First-principles data

Al2 Ga3 N4 P1 (Cm), biaxial ε∥ = +2%, (010) plane by GGA-PBEsol (remark: without LO-TO splitting) => highest zone-center phonon 646 cm⁻¹
HfAgNiCu (Pmmm) by PET-OMat-S (machine-learned potential) (remark: without LO-TO splitting) => highest zone-center phonon 199 cm⁻¹